{"formula": "SrPdSn2", "sg": "Cmcm", "xc": "r2SCAN+SOC", "mean atomic volume [Å³ per atom]": 26}